Computed values

Li4MnSbO6 (space group C2, No. 5) by r2SCAN+U -> computed bandgap energy 1.33 eV
zirconium phosphate sulfate (Zr2(PO4)2(SO4)) (space group Pc, No. 7) by DFT-HSE06 -> computed bandgap energy 6.23 eV
MgSO3·6H2O (space group R3, No. 146) by DFT-HSE06 -> computed bandgap energy 6.58 eV
Na2ZnFe(PO4)2 (space group P21/c, No. 14) by r2SCAN+U -> computed bandgap energy 3.37 eV
K4ZnW3O12 (space group P-1, No. 2) by DFT-r2SCAN -> computed bandgap energy 5.02 eV
Pb4Zr3TiO12 (space group Pm) by GW (G₀W₀@r2SCAN) -> computed bandgap energy 4.27 eV
Tl2SeBr4Cl2 (space group I4/mmm, No. 139) by r2SCAN+rVV10 -> computed bandgap energy 1.92 eV
Sr4Ir6O19 (space group I23, No. 197) by DFT-HSE06 -> computed bandgap energy 0.56 eV
Mn2TaAl (space group P4/mmm) by DFT-r2SCAN -> computed bandgap energy 0.00 eV
Sc4Bi3As (space group Cmmm) by DFT-HSE06 -> computed bandgap energy 0.00 eV
NiTeO4 (space group P21/c, No. 14) by DFT-HSE06 -> computed bandgap energy 2.68 eV
CsSrFeF6 (space group Imma, No. 74) by DFT-HSE06 -> computed bandgap energy 4.87 eV